Formula & Symmetry & System & Theory & Remark & Result & lab value \\
\hline
V4La11O26 & P-1 & - & r2SCAN+U & - & crystallographic density Dx 5.43 g cm⁻³; formation energy ΔEcp relative to the most competing phases -3 meV atom⁻¹; DOS(EF) 0.22 per eV per atom & - \\
Ca2PtRhO6 & C2/m & - & r2SCAN & - & calculated energy band gap 0.2 eV & - \\
CuNi3 & I4/mmm & He interstitial (He_i) & r2SCAN & - & binding energy (BE) of one additional He atom -4.49 eV; volume change on inserting one He atom 8.4 Å3; M_tot(host cell + one He atom) − M_tot(host cell) 0.01 μ_B & - \\
BeCu2GeS4 & I-4 & elements: metals & r2SCAN & - & formation energy of the most stable exchange antisite pair 0.55 eV & - \\
(111) Ti2HfGe surface & Cmcm & - & PBEsol & - & surface energy σ 2.2 J/m^2 & - \\
Ti5Ni3Li4O16 & Cm & - & r2SCAN+U+rVV10 & the magnetic order is undecided & magnetic moment per atom 0.1 μ_B/atom & - \\
ZrSc2N3 & P-3m1 & neutral N monovacancy (V_N) & r2SCAN with the RPA's correction & - & RPA-corrected E_f(V_N) 4.11 eV & - \\
Zn4Te3Se & P-43m & (331) surface & r2SCAN+rVV10 & - & surface energy σ 0.6 J/m^2 & - \\
ZnMg2S3 & Cmc21 & - & r2SCAN & - & calculated energy band gap 3.7 eV & - \\
Sn6SiO8 & F-43m & - & HSE06 & - & min[E_CB2(k) − E_CB1(k)] for k near the CBM (HSE06, up to 5 eV) 1.15 eV & - \\
BaAu2 & P6/mmm & (10-11) surface & r2SCAN & - & surface energy σ 0.5 J/m^2 & - \\
Al2CoHf6 & P-62m & - & r2SCAN & - & magnetic moment per atom 0.0 μ_B/atom & - \\
Rb2Pt2Ge & R-3m & - & r2SCAN+rVV10 & - & crystallographic density Dx 5.89 g cm⁻³; formation energy ΔEcp relative to the most competing phases 66 meV atom⁻¹; E_coh 3.83 eV/atom; DOS(EF) 0.48 per eV per atom & - \\
Sr3OTe2 & C2/c & neutral Sr vacancy & r2SCAN & - & change in net magnetic moment per vacancy 2 μ_B & - \\
Sc8Sb4S3 & C2/m & - & r2SCAN & - & crystallographic density Dx 4.54 g cm⁻³; formation energy ΔEcp relative to the most competing phases 193 meV atom⁻¹; E_coh 4.70 eV/atom; DOS(EF) 0.58 per eV per atom & - \\
(100) Nd2NCl3 surface & Pbcn & - & the study of adsorption in HSE06+D4 (starting from r2SCAN+rVV10's structures) & - & H* adsorption energy ΔE_ads (hybrid DFT, HSE06+D4) 1.99 eV & - \\
In5Co2Zr4 & P2/m & - & r2SCAN & - & magnetic moment per atom 0.0 μ_B/atom & - \\
(0001) Zr3Te2S4 surface & P3m1 & - & the study of adsorption in HSE06+D4 (starting from r2SCAN+rVV10's structures) & on one of two sides that nearly tie & H* adsorption energy ΔE_ads (hybrid DFT, HSE06+D4) 0.95 eV & - \\
ordered Mg0.8Hg0.2Se & P3m1 & - & HSE06 & - & calculated energy band gap 1.5 eV & - \\
calcium polonide & Fm-3m & - & HSE06 & - & calculated energy band gap 2.1 eV & - \\
α-strontium metasilicate & - & - & r2SCAN+rVV10 & - & modulus of elasticity in shear 45 GPa; elastic modulus (E) 115 GPa & - \\
VRu2Ge & Fm-3m & - & r2SCAN & - & crystallographic density Dx 10.10 g cm⁻³; formation energy ΔEcp relative to the most competing phases -76 meV atom⁻¹; E_coh 5.71 eV/atom; DOS(EF) 0.65 per eV per atom & - \\
NaAsS2 & P21/c & - & r2SCAN & - & heat of formation -0.7 eV/atom & - \\
fergusonite-type samarium orthotantalate & - & - & HSE06 & 4f levels left out & calculated energy band gap 5.7 eV & optical gap = 3.68 eV (diffuse reflectance) \\